Simulation summary

- Ba2NCl [R-3m, #166]: r2SCAN (remark: without LO-TO splitting) maximum zone-center phonon frequency (no LO-TO splitting) 364 cm⁻¹
- CaPtPd2 [P4/mmm, #123]: HSE06 (remark: without LO-TO splitting) maximum zone-center phonon frequency (no LO-TO splitting) 230 cm⁻¹
- BaPt2As [I-42d, #122]: PET-OMat-S (machine-learned potential) (remark: without LO-TO splitting) maximum zone-center phonon frequency (no LO-TO splitting) 305 cm⁻¹
- Ba2ZrSnO6 [P4/mmm, #123]: SevenNet-l3i5 (machine-learned potential) (remark: without LO-TO splitting) maximum zone-center phonon frequency (no LO-TO splitting) 725 cm⁻¹
- BaLi4GeSi2 [P4/mmm, #123]: SevenNet-0 (machine-learned potential) (remark: doubtful: it relaxed to a cell whose proportions differ from the given one's by over 8%; without LO-TO splitting) maximum zone-center phonon frequency (no LO-TO splitting) 415 cm⁻¹
- LaHg2Tl [Fm-3m, #225]: PET-MAD-S 1.6 (machine-learned potential) (remark: without LO-TO splitting) maximum zone-center phonon frequency (no LO-TO splitting) 102 cm⁻¹
- Ti3Pd13 [P-6m2, #187]: EAM (force field) (remark: without LO-TO splitting) maximum zone-center phonon frequency (no LO-TO splitting) 259 cm⁻¹
- SrMoFeP2 [I-4m2, #119]: HSE06 (remark: without LO-TO splitting) maximum zone-center phonon frequency (no LO-TO splitting) 367 cm⁻¹
- zinc metasilicate [R-3c, #167]: PBEsol (remark: without LO-TO splitting) maximum zone-center phonon frequency (no LO-TO splitting) 817 cm⁻¹
- Ti8Fe2InGa5 [I4/mmm]: PET-OMat-S (machine-learned potential) (remark: without LO-TO splitting) maximum zone-center phonon frequency (no LO-TO splitting) 293 cm⁻¹
- Ba2SnSe2S2 [P21/m]: SevenNet-l3i5 (machine-learned potential) (remark: without LO-TO splitting) maximum zone-center phonon frequency (no LO-TO splitting) 328 cm⁻¹
- Nd2MnIr4As3 [P-4m2]: SevenNet-l3i5 (machine-learned potential) (remark: doubtful: it relaxed to a cell whose proportions differ from the given one's by over 8%; without LO-TO splitting) maximum zone-center phonon frequency (no LO-TO splitting) 265 cm⁻¹
- Nb2WTiO8 [Cmmm, #65]: SevenNet-0 (machine-learned potential) (remark: without LO-TO splitting) maximum zone-center phonon frequency (no LO-TO splitting) 567 cm⁻¹
- Nb2VW3 [P4/mmm]: PBEsol (remark: without LO-TO splitting) maximum zone-center phonon frequency (no LO-TO splitting) 305 cm⁻¹
- In2SnAs [P6_3/mmc, #194]: HSE06 (remark: without LO-TO splitting) maximum zone-center phonon frequency (no LO-TO splitting) 140 cm⁻¹
- EuAg4Sn [F-43m]: PET-OMat-S (machine-learned potential) (remark: without LO-TO splitting) maximum zone-center phonon frequency (no LO-TO splitting) 201 cm⁻¹